First-principles data

| compound | space group | case | functional | remark | result |
|---|---|---|---|---|---|
| ordered Mg₀.₅Zn₀.₅Te | I4̄2d, tetragonal | (110) in-plane biaxial strain of -1% | PBEsol | - | softest optical mode frequency at q = 0 (negative if unstable) 49.22 cm⁻¹ |
| GaB₃N₃As | R3m, rhombohedral | - | PET-OMAD-S (machine-learned potential) | - | second-order elastic constant C11 239.3 GPa; second-order elastic constant C12 238.5 GPa; second-order elastic constant C13 102.3 GPa; second-order elastic constant C33 535.9 GPa; second-order elastic constant C44 102.5 GPa |
| half-Heusler ScNiSb | F4̄3m, cubic | - | r2SCAN | - | VRH shear modulus G 73.48 GPa; Young's modulus (Voigt–Reuss–Hill average) 180.9 GPa; second-order elastic constant C11 216.1 GPa; second-order elastic constant C12 60.05 GPa; second-order elastic constant C44 70.60 GPa; largest normal-mode wavenumber at the simulation cell's Brillouin-zone center 258.8 cm⁻¹ |
| PtZn2Al | Pmmn | - | optB86b-vdW | - | formation energy from the elements -0.5 eV/atom |
| Ca₂Mg₂AsTe₂Cl | Imm2, orthorhombic | - | LDA | - | calculated VBM–CBM gap 1.3 eV |
| NBrCl | P1̄, triclinic | (100) in-plane biaxial strain of +2.4% | r²SCAN+D3(BJ) | - | average volume per atom 28 Å³/atom |
| ScAu₄ intermetallic | I4/m, tetragonal | under uniaxial strain of +2.4% in the [110] direction | WC | - | mean density of states in a window of roughly ±0.2 eV centred on EF 0.283 states/eV per atom |
| Cs₅K₃S₂Se₂ | Cm, monoclinic | under uniaxial strain of +2.4% in the [100] direction | r2SCAN | - | calculated lowest direct bandgap 2.382 eV |
| In₃AlP₃Sb | R3m, rhombohedral | - | PBEsol | without LO-TO splitting | highest optical phonon frequency at Γ 344 cm⁻¹ |
| Zr₂MoWGe₄Si₄ | C222, orthorhombic | - | HSE06 | - | calculated VBM–CBM gap 0.0 eV |
| tantalum antimonide (TaSb₂) | P4/nmm, tetragonal | with the lattice vectors of HfSb₂ | r2SCAN | - | out-of-plane (c-axis) ρλ product 33.68 10⁻¹⁶ Ω m² |
| TiMnCoSn intermetallic | F4̄3m, cubic | (001) in-plane biaxial strain of -1.5% | LAK | - | average volume per atom 14 Å³/atom |
| W₄SiC₃ | Fmm2, orthorhombic | - | r2SCAN | - | mean density of states in a window of roughly ±0.4 eV centred on EF 0.231 states/eV per atom; largest normal-mode wavenumber at the simulation cell's Brillouin-zone center 607.5 cm⁻¹; WC–WSi mixing energy (P6̄m2 endmembers as reference) 344.5 meV/atom |
| InAlS2 | C2/c | on the lattice of InAlSe2 | SG4 | without LO-TO splitting | highest optical phonon frequency at Γ 460 cm⁻¹ |
| manganese gallium silicide (Mn₂GaSi) | P4/mmm, tetragonal | - | PBEsol | - | second-order elastic constant C12 107.9 GPa; second-order elastic constant C13 136.0 GPa; second-order elastic constant C33 194.9 GPa; second-order elastic constant C44 99.75 GPa; highest spin magnetic moment among all atomic sites 1.981 Bohr magnetons; Poisson's ratio (Voigt–Reuss–Hill average) 0.330 |
| Sr₂OS | R3̄m, rhombohedral | - | r²SCAN+D3(BJ) | - | calculated VBM–CBM gap 2.9 eV |
| Au₂SiSb | R3̄m, rhombohedral | with the lattice vectors of Au₂GeSb | r2SCAN | - | calculated VBM–CBM gap 0.0 eV |
| cadmium manganese telluride (Cd₂MnTe₃) | P6₃mc, hexagonal | - | HISS | not the ground state | hole conductivity effective mass (directional harmonic mean) 0.307 m0; highest spin magnetic moment among all atomic sites 4.727 Bohr magnetons |
| AlBAs₂ | P4̄m2, tetragonal | (001) in-plane biaxial strain of +0.5% | r2SCAN | - | ε⊥ (normal to the (001) plane) -0.311 % |
| Al2BiSbTe4 | P2/m | - | SCAN | - | mean density of states in a window of roughly ±0.2 eV centred on EF 0.455 states/eV per atom |
| cesium magnesium tin chloride (Cs₂MgSnCl₆) | Fm3̄m, cubic | - | r2SCAN | - | average volume per atom 30 Å³/atom |
| strontium scandium indium oxide (Sr₂ScIn₃O₈) | Cm, monoclinic | - | PBEsol | - | formation energy from the elements -2.4 eV/atom |
| YScAg₄ intermetallic | C2/m, monoclinic | (010) in-plane biaxial strain of +0.5% | r2SCAN | - | average volume per atom 20 Å³/atom |
| lithium lead fluoride (LiPbF₃) | R3m, rhombohedral | - | r2SCAN | - | average electron effective mass 0.43 m0 |